Within Stillinger-Weber (force field), Cd₃Hg₂Se₅ (space group No. 119) (biaxial ε_∥ = -1.2%, (110) plane) is found to have a mean atomic volume of 28 Å3/atom.
Within rigid-ion Morse (force field), TiSi₂O₆ (space group No. 21) (at 4 gigapascals) is found to have a mean atomic volume of 15 Å3/atom.
LiCuBr2 (space group Pmn21) was studied in PBEsol, where its mean atomic volume equals 23 Å3/atom.
Within LDA, Pb₃S₂Te (space group No. 65) is found to have a mean atomic volume of 28 Å3/atom.